Calculated properties

1. Sc4Ga3Si5 (Cm): DFT-HSE06 calculated band gap 0.0 eV
2. Ti3Zn2Ga (P4/mmm), (001) biaxial strain, ε∥ = +1.5%, ε⊥ = 0: HISS calculated band gap 0.0 eV
3. Ga4AlN2Sb3 (R3m): DFT-HSE06 calculated band gap 0.0 eV
4. Ti4O (Pm-3m): DFT-r2SCAN calculated band gap 0.0 eV
5. Mn2PtGe (P4/mmm), -2.4% uniaxial strain along [100]: WC calculated band gap 0.0 eV
6. RbNaMg2Sb2 (P4mm), at the lattice parameters of RbNaMg2As2: DFT-PBEsol calculated band gap 0.8 eV
7. Ba2LuVO6 (Fm-3m), at the lattice parameters of Ba2ScVO6: mBJ calculated band gap 2.3 eV
8. Ba2SeS (P4/mmm): DFT-HSE06 calculated band gap 2.9 eV